Relaxed structures from a DFT study of interstitial H near the interface of amorphous SiO2 on β-Ga2O3(-201)

They can include metastable forms and reference structures, such as a clean host or a free molecule. Learned potentials proposed many of the starting structures, and made any amorphous part.

A periodic cell (Ga60HO156Si33, charge +1), relaxed in r2SCAN:
250
Lattice="10.5862 0 0 0.3246 10.5813 0 0 0 27.0751" pbc="T T T"
Ga 7.935 0.642 0.288
Ga 1.836 4.689 0.25
Ga 3.994 6.84 0.333
O 5.693 7.24 0.945
O 7.963 9.463 0.867
O 9.652 1.006 1.043
O 1.384 3.103 1.017
O 3.383 5.245 1.026
O 0.364 5.785 0.979
O 8.735 6.79 1.125
O 2.095 0.425 1.171
O 6.88 1.692 1.347
Ga 6.292 8.9 1.26
O 10.741 8.933 1.291
O 4.106 2.458 1.425
Ga 10.281 2.654 1.395
O 2.881 8.042 1.369
O 9 3.912 1.472
O 6.224 4.566 1.454
O 5.059 10.17 1.491
Ga 7.343 3.287 2.231
Ga 4.49 4.156 2.244
Ga 8.891 8.465 2.247
Ga 5.278 1.263 2.29
Ga 2.474 2.14 2.304
Ga 0.005 0.009 2.417
Ga 6.491 6.184 2.351
Ga 1.34 7.662 2.422
Ga 3.441 9.685 2.368
Ga 9.554 5.47 2.489
O 7.106 8.047 2.987
O 0.575 1.714 3.095
O 10.114 7.252 3.302
O 3.373 0.801 3.434
O 5.741 2.915 3.43
O 2.943 3.636 3.432
O 7.893 5.372 3.444
O 5.007 5.716 3.421
O 1.623 9.413 3.36
O 9.405 9.97 3.367
O 6.271 0.147 3.605
O 8.484 2.292 3.586
O 10.68 4.385 3.585
O 2.199 6.479 3.583
O 4.416 8.582 3.63
Ga 7.934 0.634 4.169
Ga 1.794 4.786 4.213
Ga 3.901 6.913 4.2
Ga 6.077 9.09 4.231
Ga 10.111 2.764 4.284
Ga 5.561 3.108 5.249
Ga 9.931 7.333 5.236
Ga 3.37 0.992 5.285
Ga 7.734 5.253 5.3
Ga 1.521 9.468 5.285
O 5.062 1.431 5.846
O 7.267 3.56 5.827
O 9.461 5.65 5.808
O 1.033 7.773 5.771
O 3.208 9.881 5.833
O 0.014 0.103 5.984
O 7.849 0.747 6.037
O 6.544 6.441 6.005
O 3.778 7.042 6.045
O 8.719 8.514 5.952
O 2.193 2.176 6.058
O 10.049 2.858 6.095
O 4.4 4.273 6.061
O 1.633 4.935 6.058
O 5.978 9.185 6.055
Ga 9.352 10.063 7.017
Ga 6.057 0.388 7.118
Ga 0.666 1.594 7.12
Ga 8.244 2.493 7.106
Ga 2.861 3.69 7.108
Ga 10.468 4.588 7.124
Ga 5.012 5.813 7.071
Ga 2.056 6.688 7.069
Ga 7.175 7.944 7.071
Ga 4.208 8.83 7.11
O 7.593 9.692 8.049
O 9.464 1.253 8.084
O 8.907 3.996 8.148
O 3.238 5.435 8.095
O 0.502 6.126 8.087
O 5.403 7.562 8.06
O 2.647 8.231 8.068
O 4.834 10.374 8.106
O 6.729 1.902 8.161
O 1.07 3.346 8.152
O 8.23 6.833 8.249
O 10.403 8.973 8.196
O 1.687 0.502 8.306
O 6.069 4.74 8.289
O 3.891 2.627 8.353
Ga 9.907 7.317 8.82
Ga 7.732 5.187 8.915
Ga 1.49 9.41 8.863
Ga 3.361 0.961 8.976
Ga 5.557 3.097 8.973
Ga 9.336 1.345 9.946
Ga 5.253 7.676 9.941
Ga 7.421 9.819 9.941
Ga 0.946 3.432 10.048
Ga 3.112 5.535 9.967
O 4.813 5.968 10.447
O 6.986 8.082 10.364
O 9.155 10.234 10.366
O 0.416 1.766 10.561
O 2.635 3.879 10.593
O 2.011 6.781 10.742
O 9.811 7.32 10.668
O 4.171 8.924 10.664
O 1.307 9.431 10.688
O 5.976 0.37 10.81
O 3.148 1.15 10.783
O 5.601 3.25 10.826
O 7.646 5.209 10.78
O 10.34 4.582 10.915
O 8.31 2.288 11.271
Ga 7.96 7.048 11.609
Ga 10.213 9.176 11.605
Ga 0.482 6.184 11.686
Ga 2.691 8.366 11.743
Ga 5.721 4.936 11.808
Ga 1.487 0.7 11.901
Ga 6.428 1.843 11.978
Ga 3.549 2.806 12.013
Ga 8.759 4.139 11.994
Ga 4.667 10.451 11.954
O 8.629 8.664 12.437
O 10.377 0.167 12.637
O 6.359 6.486 12.619
O 2.939 10.003 12.681
O 4.764 1.588 12.781
O 4.191 4.427 12.845
O 0.705 7.862 12.822
O 1.93 2.305 12.911
O 8.979 5.962 12.931
Ga 9.128 1.407 12.974
O 1.425 5.149 12.986
O 3.655 7.287 13.003
O 7 3.686 13.176
O 5.7 9.37 13.179
O 9.697 3.107 13.349
O 7.479 0.745 13.354
Ga 3.084 5.696 13.611
Ga 7.477 9.512 13.55
Ga 0.857 3.539 13.734
Ga 5.384 7.636 13.733
Si 8.439 6.576 14.424
O 7.402 7.844 14.522
Si 0.59 7.871 14.462
Si 7.03 3.86 14.84
O 1.69 6.818 15.033
O 9.803 7.228 15.041
O 0.921 9.356 14.962
O 7.849 5.244 15.163
O 0.791 4.167 15.449
O 4.87 7.222 15.425
O 7.695 2.54 15.539
O 5.549 3.996 15.51
O 9.319 0.399 15.605
O 3.184 5.158 15.7
Si 1.543 5.473 15.97
Si 0.546 10.435 16.102
O 1.227 1.125 16.264
Si 8.176 1.266 16.415
O 3.323 2.772 16.397
Si 4.238 4.096 16.433
Si 4.928 8.004 16.798
O 6.954 0.337 16.948
O 3.965 9.334 16.87
O 6.457 8.464 17.163
Si 2.202 1.987 17.26
O 0.96 5.933 17.374
O 0.56 9.579 17.466
O 9.024 1.726 17.703
O 4.553 4.552 17.967
O 4.361 7.113 18.049
Si 6.827 9.767 18.042
O 3.098 1.048 18.196
O 1.38 2.961 18.267
O 8.243 4.125 18.283
Si 3.876 10.101 18.307
Si 0.254 6.258 18.797
O 9.222 6.429 18.813
O 5.429 10.113 18.847
Si 8.598 2.686 18.912
Si 4.965 5.869 18.87
O 6.57 6.055 18.903
Si 1.058 9.202 18.963
O 8.05 9.474 19.078
Si 8.01 5.431 19.215
O 2.643 9.461 19.17
O 0.863 7.642 19.305
O 7.234 2.135 19.599
Si 0.767 3.419 19.704
O 0.651 5.03 19.757
O 9.88 2.763 19.895
O 10.599 10.037 19.895
Si 9.059 9.712 20.338
O 4.417 5.868 20.402
O 8.047 4.943 20.764
O 1.67 3.01 20.961
Si 7.038 1.502 21.086
O 8.151 0.353 21.203
O 5.544 0.899 21.243
O 9.164 8.468 21.383
O 3.366 10.244 21.753
Si 4.54 5.541 22.006
O 7.453 2.659 22.135
Si 7.427 4.279 22.115
Si 4.24 0.728 22.186
O 5.857 4.635 22.212
Si 2.476 3.291 22.326
O 3.643 2.203 22.378
O 3.175 4.746 22.403
O 0.928 8.733 22.624
Si 9.867 8.56 22.852
Si 2.22 9.727 22.854
O 4.739 6.789 23.036
O 1.252 0.538 23.334
O 8.328 4.815 23.341
O 4.788 0.271 23.635
O 1.48 3.103 23.624
O 9.302 9.896 23.602
O 9.358 7.246 23.671
O 3.146 9.116 24.031
Si 0.907 1.745 24.322
Si 8.404 6.087 24.334
O 9.891 1.691 24.527
O 6.874 6.527 24.604
Si 5.336 7.046 24.557
Si 4.483 9.802 24.669
Si 8.974 0.367 24.825
H 1.688 4.596 24.938
O 5.545 8.633 24.92
O 7.631 0.838 25.572
O 1.321 5.08 25.684
O 4.294 6.494 25.653
O 1.619 1.498 25.776
O 9.01 5.605 25.784
O 9.973 10.09 26.046
O 4.09 10.57 26.05
O 10.542 7.567 26.213
O 1.824 9.45 26.315
Si 2.275 0.266 26.609
Si 0.347 9.022 26.701
Si 9.784 6.366 26.968

A periodic cell (Ga60HO156Si33, net moment 1 μB), relaxed in r2SCAN:
250
Lattice="10.5862 0 0 0.3246 10.5813 0 0 0 27.0751" pbc="T T T"
Ga 4.149 6.859 0.276
Ga 8.011 0.584 0.381
Ga 10.311 2.824 0.674
O 9.812 1.055 0.841
O 1.498 3.017 0.914
O 3.724 5.163 0.853
O 5.876 7.177 0.889
O 8.081 9.385 0.898
O 8.906 6.497 1.09
O 2.1 0.311 1.186
Ga 6.402 8.841 1.335
O 10.764 8.835 1.265
O 6.984 1.64 1.435
O 6.451 4.466 1.446
Ga 2.09 4.669 1.4
O 3.058 7.973 1.388
O 4.179 2.378 1.476
O 5.155 10.11 1.532
O 9.178 3.838 1.613
O 0.825 5.938 1.582
Ga 4.742 4.074 2.17
Ga 0.17 0.053 2.305
Ga 2.505 2.008 2.292
Ga 7.536 3.218 2.34
Ga 6.662 6.114 2.321
Ga 9.041 8.477 2.32
Ga 5.358 1.195 2.371
Ga 1.46 7.541 2.405
Ga 3.558 9.57 2.433
Ga 9.723 5.452 2.567
O 7.237 7.992 2.987
O 2.811 3.851 3.084
O 0.814 1.569 3.23
O 1.729 9.32 3.318
O 9.554 10.046 3.293
O 5.147 5.655 3.377
O 10.095 7.271 3.404
O 3.505 0.762 3.453
O 5.79 2.883 3.468
O 8.002 5.296 3.472
O 6.395 0.084 3.647
O 8.572 2.26 3.679
O 2.353 6.507 3.73
O 4.577 8.516 3.677
O 0.172 4.383 3.753
Ga 8.058 0.591 4.213
Ga 10.272 2.676 4.227
Ga 1.853 4.839 4.336
Ga 4.086 6.84 4.254
Ga 6.231 9.024 4.292
Ga 1.561 9.418 5.235
Ga 3.43 0.937 5.314
Ga 5.62 3.079 5.295
Ga 7.795 5.227 5.319
Ga 9.956 7.321 5.3
O 1.064 7.751 5.84
O 3.242 9.835 5.84
O 5.117 1.401 5.88
O 7.307 3.548 5.88
O 9.491 5.646 5.907
O 0.068 0.047 5.999
O 2.268 2.169 6.049
O 4.421 4.258 6.047
O 6.591 6.421 6.021
O 8.736 8.516 5.983
O 7.901 0.718 6.075
O 10.115 2.817 6.09
O 1.698 4.917 6.149
O 3.857 7.018 6.096
O 6.027 9.168 6.106
Ga 9.407 10.04 7.05
Ga 6.11 0.36 7.15
Ga 0.717 1.562 7.091
Ga 8.317 2.456 7.1
Ga 5.06 5.791 7.103
Ga 2.102 6.677 7.118
Ga 7.213 7.923 7.118
Ga 4.253 8.802 7.126
Ga 2.913 3.661 7.156
Ga 10.512 4.546 7.151
O 9.522 1.214 8.093
O 3.298 5.412 8.133
O 5.455 7.543 8.1
O 2.703 8.208 8.12
O 7.635 9.672 8.094
O 4.872 10.351 8.135
O 6.795 1.872 8.197
O 1.124 3.31 8.173
O 8.963 3.944 8.198
O 0.556 6.083 8.154
O 10.433 8.947 8.245
O 1.727 0.49 8.318
O 6.107 4.712 8.312
O 8.262 6.812 8.297
O 3.942 2.603 8.384
Ga 9.949 7.282 8.846
Ga 7.778 5.15 8.925
Ga 1.528 9.399 8.871
Ga 3.397 0.937 8.999
Ga 5.615 3.062 8.992
Ga 9.347 1.356 9.937
Ga 3.136 5.532 9.991
Ga 5.27 7.682 9.964
Ga 7.43 9.833 9.963
Ga 0.959 3.428 10.054
O 6.994 8.102 10.415
O 9.156 10.258 10.416
O 4.831 5.976 10.482
O 0.417 1.774 10.598
O 2.64 3.884 10.628
O 9.82 7.318 10.698
O 4.186 8.932 10.689
O 1.32 9.434 10.704
O 5.974 0.379 10.832
O 3.151 1.154 10.807
O 5.61 3.247 10.845
O 7.658 5.209 10.798
O 2.03 6.781 10.767
O 10.361 4.583 10.943
O 8.314 2.3 11.279
Ga 7.979 7.05 11.618
Ga 10.221 9.183 11.617
Ga 0.499 6.189 11.697
Ga 2.695 8.38 11.748
Ga 5.743 4.934 11.82
Ga 1.489 0.707 11.92
Ga 6.421 1.85 11.993
Ga 3.549 2.81 12.028
Ga 8.773 4.147 11.997
Ga 4.665 10.462 11.969
O 8.649 8.659 12.481
O 6.372 6.488 12.645
O 10.383 0.172 12.662
O 2.94 10.01 12.706
O 4.761 1.596 12.81
O 0.695 7.867 12.836
Ga 9.124 1.417 12.929
O 1.931 2.316 12.946
O 4.201 4.431 12.857
O 1.419 5.169 13.029
O 8.965 5.958 12.962
O 3.65 7.295 13.006
O 6.966 3.705 13.175
O 5.697 9.389 13.198
O 7.479 0.759 13.361
O 9.682 3.111 13.366
Ga 3.095 5.697 13.599
Ga 7.477 9.526 13.554
Ga 0.841 3.548 13.747
Ga 5.381 7.65 13.721
Si 8.399 6.586 14.432
Si 0.546 7.894 14.467
O 7.374 7.864 14.549
Si 6.964 3.884 14.829
O 0.851 9.396 14.942
O 1.656 6.881 15.075
O 9.768 7.233 15.057
O 7.771 5.268 15.178
O 4.809 7.245 15.401
O 7.634 2.567 15.518
O 5.472 3.972 15.498
O 0.723 4.202 15.461
O 9.216 0.388 15.62
O 3.124 5.164 15.657
Si 1.485 5.512 15.955
Si 0.451 10.451 16.088
O 1.094 1.166 16.294
Si 8.059 1.273 16.375
O 3.194 2.795 16.434
Si 4.151 4.092 16.401
Si 4.816 8.045 16.757
O 3.872 9.391 16.833
O 6.8 0.369 16.866
O 6.338 8.494 17.163
Si 2.063 2.023 17.299
O 0.922 5.955 17.38
O 0.481 9.559 17.428
O 8.842 1.729 17.707
O 4.463 4.571 17.924
O 4.193 7.148 17.978
Si 6.705 9.823 17.992
O 2.949 1.064 18.226
O 8.003 4.16 18.179
O 1.239 2.968 18.337
Si 3.767 10.127 18.286
Si 10.712 6.29 18.75
O 9.089 6.435 18.685
Si 4.817 5.914 18.794
O 6.415 6.159 18.832
O 5.321 10.169 18.823
Si 8.366 2.741 18.85
Si 0.965 9.218 18.93
O 7.961 9.584 19.001
Si 7.842 5.486 19.1
O 2.556 9.432 19.14
O 0.69 7.678 19.303
O 7.003 2.204 19.557
Si 0.54 3.466 19.724
O 0.477 5.079 19.745
O 9.63 2.86 19.845
O 10.535 10.133 19.823
Si 8.982 9.84 20.241
O 4.218 5.876 20.298
O 7.855 5.007 20.65
O 8.109 0.495 21.105
Si 6.916 1.567 21.055
O 1.28 3.075 21.085
O 5.491 0.853 21.314
O 9.064 8.584 21.265
O 3.323 10.262 21.687
Si 4.317 5.596 21.904
O 3.489 2.312 22.03
Si 7.245 4.375 22.019
Si 4.098 0.839 22.13
O 7.272 2.758 22.082
O 5.679 4.756 22.154
Si 2.285 3.333 22.311
O 2.968 4.793 22.332
O 0.87 8.781 22.471
Si 9.811 8.663 22.707
Si 2.135 9.785 22.75
O 4.384 6.908 22.855
O 1.128 0.608 23.149
O 8.221 4.915 23.191
O 9.33 7.329 23.495
O 9.27 9.99 23.483
O 4.413 0.637 23.706
O 1.476 3.072 23.732
Si 8.193 6.293 24.044
O 6.671 6.744 23.995
O 2.987 9.253 24.012
Si 0.92 1.661 24.334
Si 5.168 7.254 24.264
O 5.497 8.841 24.453
Si 4.356 9.939 24.597
O 9.93 1.591 24.711
Si 9.002 0.229 24.876
O 4.33 6.763 25.538
H 0.139 4.503 25.62
O 8.487 6.017 25.597
O 7.689 0.7 25.657
O 1.682 1.275 25.719
O 9.977 9.703 25.884
O 4.104 10.385 26.131
O 10.711 7.196 26.281
O 1.829 9.252 26.361
O 10.36 4.571 26.515
Si 2.268 0.068 26.641
Si 9.595 6.101 26.741
Si 0.359 8.734 26.688

A periodic cell (Ga60HO156Si33, net moment 1 μB), relaxed in r2SCAN:
250
Lattice="10.5862 0 0 0.3246 10.5813 0 0 0 27.0751" pbc="T T T"
Ga 4.1 6.861 0.29
Ga 8.007 0.582 0.363
Ga 1.826 4.746 0.686
O 3.561 5.17 0.829
O 5.827 7.185 0.87
O 8.056 9.38 0.88
O 9.784 0.906 0.96
O 1.485 3.01 0.994
O 8.947 6.549 1.029
O 2.147 0.364 1.2
Ga 6.373 8.846 1.307
O 10.774 8.848 1.278
O 6.997 1.663 1.409
O 4.201 2.39 1.439
Ga 10.373 2.551 1.422
O 6.332 4.499 1.432
O 3.029 8.003 1.383
O 9.155 3.86 1.502
O 0.786 5.974 1.542
O 5.151 10.132 1.521
Ga 4.604 4.1 2.215
Ga 5.383 1.223 2.327
Ga 2.569 2.081 2.323
Ga 7.474 3.282 2.293
Ga 6.586 6.123 2.32
Ga 9.003 8.431 2.286
Ga 1.468 7.513 2.397
Ga 3.537 9.621 2.412
Ga 0.45 10.506 2.392
Ga 9.699 5.454 2.527
O 7.195 7.977 2.964
O 0.643 1.664 3.08
O 2.985 3.671 3.338
O 1.706 9.326 3.345
O 5.811 2.888 3.45
O 7.966 5.269 3.426
O 5.083 5.684 3.369
O 10.066 7.243 3.388
O 9.499 9.968 3.357
O 3.439 0.759 3.461
O 6.369 0.096 3.628
O 8.573 2.262 3.616
O 0.171 4.344 3.68
O 2.318 6.491 3.727
O 4.537 8.54 3.663
Ga 8.03 0.602 4.197
Ga 10.209 2.708 4.321
Ga 1.876 4.78 4.257
Ga 4.035 6.872 4.253
Ga 6.197 9.036 4.271
Ga 3.409 0.945 5.316
Ga 5.603 3.078 5.269
Ga 7.777 5.22 5.294
Ga 9.943 7.313 5.281
Ga 1.552 9.416 5.273
O 1.045 7.748 5.837
O 5.1 1.402 5.869
O 7.301 3.537 5.858
O 9.481 5.626 5.867
O 3.235 9.837 5.852
O 0.057 0.068 5.994
O 6.582 6.416 6.006
O 8.734 8.506 5.989
O 7.89 0.727 6.063
O 2.231 2.152 6.062
O 10.086 2.825 6.135
O 4.43 4.252 6.064
O 1.679 4.906 6.103
O 3.844 7.021 6.093
O 6.018 9.166 6.091
Ga 9.39 10.042 7.042
Ga 6.094 0.359 7.138
Ga 0.705 1.559 7.131
Ga 8.284 2.464 7.123
Ga 2.895 3.665 7.13
Ga 5.054 5.786 7.094
Ga 2.09 6.661 7.093
Ga 7.205 7.92 7.102
Ga 4.243 8.799 7.13
Ga 10.502 4.558 7.151
O 9.502 1.215 8.102
O 3.279 5.409 8.121
O 0.541 6.089 8.138
O 5.449 7.539 8.092
O 2.689 8.196 8.111
O 7.623 9.675 8.083
O 4.865 10.35 8.133
O 6.769 1.873 8.193
O 1.108 3.314 8.177
O 8.947 3.953 8.199
O 10.425 8.953 8.24
O 1.718 0.479 8.333
O 6.097 4.715 8.314
O 8.253 6.812 8.287
O 3.92 2.604 8.376
Ga 9.937 7.289 8.839
Ga 7.766 5.156 8.931
Ga 1.522 9.384 8.877
Ga 3.391 0.937 8.998
Ga 5.59 3.068 8.987
Ga 9.343 1.348 9.95
Ga 3.125 5.528 9.98
Ga 5.265 7.676 9.958
Ga 7.424 9.827 9.955
Ga 0.953 3.426 10.059
O 6.99 8.095 10.407
O 9.15 10.248 10.414
O 4.82 5.971 10.475
O 0.416 1.768 10.599
O 2.636 3.882 10.628
O 9.815 7.314 10.693
O 4.18 8.927 10.683
O 1.314 9.427 10.707
O 5.973 0.371 10.831
O 3.151 1.151 10.808
O 5.604 3.243 10.843
O 7.651 5.205 10.803
O 2.022 6.775 10.764
O 10.352 4.578 10.946
O 8.31 2.292 11.288
Ga 7.973 7.047 11.619
Ga 10.216 9.177 11.618
Ga 0.492 6.185 11.697
Ga 2.692 8.374 11.746
Ga 5.737 4.932 11.815
Ga 1.487 0.703 11.922
Ga 6.421 1.844 11.992
Ga 3.55 2.805 12.026
Ga 8.766 4.142 12.006
Ga 4.664 10.457 11.967
O 8.644 8.654 12.479
O 6.366 6.485 12.641
O 10.38 0.167 12.663
O 2.939 10.004 12.703
O 4.762 1.591 12.809
O 0.694 7.863 12.836
Ga 9.123 1.41 12.946
O 1.932 2.31 12.947
O 4.202 4.424 12.858
O 1.417 5.162 13.025
O 8.967 5.957 12.962
O 3.648 7.29 13.003
O 6.976 3.701 13.182
O 5.695 9.383 13.196
O 7.476 0.753 13.369
O 9.684 3.106 13.372
Ga 3.093 5.691 13.594
Ga 7.475 9.52 13.556
Ga 0.843 3.543 13.749
Ga 5.378 7.645 13.719
Si 8.407 6.585 14.435
Si 0.555 7.89 14.468
O 7.376 7.857 14.547
Si 6.983 3.88 14.836
O 0.874 9.387 14.949
O 1.663 6.869 15.068
O 9.774 7.237 15.059
O 7.79 5.264 15.182
O 4.812 7.246 15.402
O 7.652 2.562 15.528
O 5.493 3.977 15.509
O 0.737 4.195 15.465
O 9.244 0.39 15.613
O 3.138 5.16 15.659
Si 1.502 5.505 15.957
Si 0.476 10.447 16.092
O 1.126 1.157 16.297
Si 8.092 1.27 16.382
O 3.224 2.788 16.424
Si 4.169 4.093 16.405
Si 4.834 8.046 16.758
O 3.889 9.391 16.838
O 6.839 0.363 16.885
O 6.36 8.491 17.151
Si 2.097 2.019 17.296
O 0.952 5.954 17.384
O 0.498 9.562 17.437
O 8.897 1.719 17.704
O 4.466 4.572 17.933
O 4.222 7.151 17.987
Si 6.734 9.809 17.997
O 2.988 1.068 18.229
O 8.093 4.156 18.159
O 1.279 2.975 18.328
Si 3.793 10.127 18.292
O 9.123 6.449 18.682
Si 8.435 2.739 18.846
Si 4.85 5.913 18.794
O 6.453 6.134 18.788
Si 10.745 6.292 18.754
O 5.348 10.154 18.826
Si 0.986 9.221 18.939
O 7.984 9.547 19.009
Si 7.885 5.48 19.072
O 2.576 9.444 19.146
O 0.728 7.677 19.31
O 7.058 2.22 19.538
Si 0.596 3.466 19.724
O 0.506 5.079 19.749
O 10.547 10.12 19.837
O 9.692 2.843 19.854
O 4.287 5.902 20.314
Si 8.995 9.819 20.255
O 7.883 4.995 20.618
Si 6.934 1.579 21.03
O 8.095 0.475 21.099
O 1.379 3.08 21.064
O 5.476 0.92 21.25
O 9.086 8.582 21.303
O 3.316 10.301 21.701
Si 4.383 5.604 21.918
Si 7.291 4.37 21.994
Si 4.131 0.84 22.142
O 7.324 2.753 22.066
O 5.725 4.734 22.15
O 3.524 2.319 22.18
Si 2.323 3.364 22.336
O 3.018 4.822 22.339
O 0.871 8.816 22.537
Si 9.806 8.69 22.758
Si 2.155 9.809 22.792
O 4.518 6.893 22.896
O 8.261 4.945 23.144
O 1.18 0.633 23.227
O 9.267 10.035 23.502
O 9.286 7.379 23.565
O 4.57 0.528 23.665
O 1.459 3.142 23.729
O 3.051 9.237 24.007
Si 8.253 6.236 24.116
O 6.714 6.621 24.291
Si 0.927 1.73 24.361
Si 5.205 7.188 24.367
O 5.53 8.768 24.603
Si 4.416 9.909 24.614
O 9.928 1.669 24.675
Si 8.996 0.324 24.866
O 7.677 0.776 25.648
H 0.228 4.465 25.608
O 8.764 5.776 25.571
O 4.243 6.702 25.555
O 1.703 1.398 25.751
O 9.982 9.852 25.92
O 4.128 10.474 26.103
O 10.727 7.382 26.22
O 1.846 9.382 26.353
O 0.313 4.871 26.482
Si 2.308 0.182 26.649
Si 9.785 6.177 26.74
Si 0.379 8.884 26.698
